Task: estimate the RPBE//rev-vdW-DF2 result for *C2H5 → *C2H4 + *H over Ni(111) (remark: not checked against measurements).
Answer: ΔE_rxn (species adsorbed separately) -0.17 eV

Task: estimate the optB88-vdW//r2SCAN+rVV10 result for the reaction SiMe3(NMe2) → C5H14NSi* + H* (by C-H scission; SiMe3(NMe2) = (dimethylamino)trimethylsilane) on pristine Si–Co–Si trilayer-terminated CoSi2(111) (1.10 nm² surface unit cell) (remark: not checked against measurements).
Answer: reaction energy from the separated reactants to the adsorbed products -0.85 eV

Task: estimate the optB88-vdW//rev-vdW-DF2 result for the reaction Ti(CH3)Cl3* + SiH3* → Ti(CH3)Cl2* + SiH3Cl* on Si-terminated C54-TiSi2(111) (remark: this method puts whole depositions too far uphill; a pose that displaces a surface atom is lower; a pose with a barely broken bond is lower).
Answer: ΔE_rxn (species adsorbed separately) 0.62 eV

Task: estimate the optB88-vdW//rev-vdW-DF2 result for the reaction RhO(Cp)* → Rh(Cp)* + O* on Rh(211) (remark: this method puts whole depositions too far uphill; a bond is so stretched that an adsorbate may be little more than its pieces).
Answer: ΔE_rxn (species adsorbed separately) -0.06 eV

Task: estimate the r2SCAN+rVV10 result for the reaction [C2H3O2]* + Hf(MeCp)2Me(OMe) → Me* + [C2H3O2]Hf(MeCp)2(OMe) (Hf(MeCp)2Me(OMe) = methoxo(methyl)bis(methylcyclopentadienyl)hafnium) at a full inhibitor layer of acetic acid (bound by AcOH + OH* → C2H3O2* + H2O; 3.4 per nm²), less one molecule per cell, on amorphous SiO2 with 4.1 OH per nm² (1.45 nm² cell) (remark: not checked against measurements; one patch of a glass that a learned potential made; the slab has a lower form).
Answer: reaction energy from the separated reactants to the adsorbed products -1.48 eV

Q: What does optB88-vdW//rev-vdW-DF2 give for the surface reaction SiN(ads) → N(ads) + Si(ads) on Al/Ni-terminated NiAl(110) (remark: not checked against measurements)?
A: The ΔE_rxn (species adsorbed separately) is 0.42 eV.

Q: What does rev-vdW-DF2 give for the reaction H2* + I* → HI* + H* on Al-terminated Al3Ti(110) (remark: not checked against measurements)?
A: The ΔE_rxn (species adsorbed separately) is 1.19 eV.

Task: estimate the r2SCAN+rVV10//rev-vdW-DF2 result for CCHCHCCHC* → CCHCHC* + CHC* on Ru(0001) (remark: not checked against measurements).
Answer: ΔE_rxn (species adsorbed separately) -0.11 eV

Task: estimate the rev-vdW-DF2 result for CH3* → CH2* + H* on the Si-terminated NbSi2(10-12) surface (remark: not checked against measurements).
Answer: ΔE_rxn (species adsorbed separately) 0.09 eV

Q: What does r2SCAN+rVV10 give for the reaction O-H* + O-Hf(NEtMe)3* → (O)2Hf(NEtMe)2* + HNEtMe (later ligand exchange; following O-H* + Hf(NEtMe)4 → O-Hf(NEtMe)3* + HNEtMe; the grafted Hf is bonded to two O and one OH of the surface) on hydroxylated (001) surface of monoclinic HfO2, bearing 7.6 bridging OH groups per square nanometre (surface cell area 1.06 nm²) (remark: not checked against measurements)?
A: The reaction energy including product desorption is 0.51 eV, the ΔE_rxn (separated products, best site found) is 0.43 eV, the E_rxn, adsorbed final state, no desorption is -0.76 eV and the energy of desorption of the gaseous product is 1.27 eV.

Q: What does rev-vdW-DF2 give for the reaction TiCl4* + Si* → TiCl3* + SiCl* on Si-terminated TiSi(210) (axes b < c < a) (remark: this method puts whole depositions too far uphill)?
A: The ΔE_rxn (species adsorbed separately) is 0.11 eV.

Task: estimate the rev-vdW-DF2 result for the reaction Ir(EtCp)* + H* → Ir* + EtCpH* on Ir(111) (EtCpH: 1-ethylcyclopentadiene) (remark: this method puts whole depositions too far uphill).
Answer: ΔE_rxn (species adsorbed separately) 1.07 eV

Q: What does rev-vdW-DF2//r2SCAN+rVV10 give for the reaction Ge-H* + GeCl4 → Ge-GeCl3* + HCl on Ge(100)-(2×1):H with one H per dimer atom (1.28 nm² surface unit cell) (remark: not checked against measurements)?
A: The reaction energy including product desorption, relative to the separated reactants is -0.55 eV.

Task: estimate the r2SCAN+rVV10//rev-vdW-DF2 result for the reaction Ru(EtCp)2* + H* → Ru(EtCp)* + EtCpH* on Al-terminated RuAl(100) (EtCpH: 1-ethylcyclopentadiene) (remark: this method puts whole depositions too far uphill).
Answer: ΔE_rxn (species adsorbed separately) -1.56 eV

Q: What does optB88-vdW//r2SCAN+rVV10 give for the reaction MoO2Cl2 → MoO2Cl2* (between the inhibitors) at a full inhibitor layer of 1-hexyne (bound by BuCCH → C6H9* + ½ H2; 5.6 per nm²), less one molecule per cell, on TiN (100), bare (1.78 nm² surface unit cell) (remark: not checked against measurements)?
A: The reaction energy from the separated reactants to the adsorbed products is -4.19 eV.

Task: estimate the optB88-vdW//rev-vdW-DF2 result for SiBrCl* → SiBr* + Cl* on the Si-terminated Mo3Si(110) surface (remark: not checked against measurements).
Answer: ΔE_rxn (species adsorbed separately) 0.10 eV